Q: What does r2SCAN give for YNbB4 (space group P6/mmm)?
A: The optical dielectric constant (real part, 633 nm) is 2.3 and the imaginary part of the relative permittivity at 633 nm is 22.

Q: What does r2SCAN give for Au₂Mg₄Pd₃ (space group C2/m)?
A: The optical dielectric constant (real part, 633 nm) is -11 and the imaginary part of the relative permittivity at 633 nm is 8.8.

Task: estimate the r2SCAN result for Co₅NiTi₄ (space group P4/mmm).
Answer: optical dielectric constant (real part, 633 nm) 13 and imaginary part of the relative permittivity at 633 nm 23

Q: What does r2SCAN give for HoNiP (space group P6₃/mmc)?
A: The optical dielectric constant (real part, 633 nm) is -1.8 and the imaginary part of the relative permittivity at 633 nm is 14.

Task: estimate the r²SCAN+rVV10 result for La₃SSb₂ (space group Immm).
Answer: optical dielectric constant (real part, 633 nm) 8.5 and imaginary part of the relative permittivity at 633 nm 6.9

Q: What does r2SCAN give for As₂CaZn (space group P4/nmm)?
A: The optical dielectric constant (real part, 633 nm) is 4.0 and the imaginary part of the relative permittivity at 633 nm is 2.4.

Task: estimate the r2SCAN result for Ca₃Mg₄ (space group I4/mmm).
Answer: optical dielectric constant (real part, 633 nm) -16 and imaginary part of the relative permittivity at 633 nm 12

Q: What does r2SCAN give for BBa₂Ga₂Ir₂ (space group C2/m)?
A: The optical dielectric constant (real part, 633 nm) is 4.4 and the imaginary part of the relative permittivity at 633 nm is 13.

Q: What does r2SCAN give for Ag₃Al₆Ga (space group P3̄m1)?
A: The optical dielectric constant (real part, 633 nm) is -35 and the imaginary part of the relative permittivity at 633 nm is 28.

Task: estimate the r2SCAN result for Mg₆PdPt₅ (space group Cmmm).
Answer: optical dielectric constant (real part, 633 nm) -11 and imaginary part of the relative permittivity at 633 nm 16

Task: estimate the r2SCAN result for BaS₃Ta (space group Pnma).
Answer: optical dielectric constant (real part, 633 nm) 5.2 and imaginary part of the relative permittivity at 633 nm 1.1

Task: estimate the r2SCAN result for ErPdTl (space group P6̄2m).
Answer: optical dielectric constant (real part, 633 nm) 3.3 and imaginary part of the relative permittivity at 633 nm 19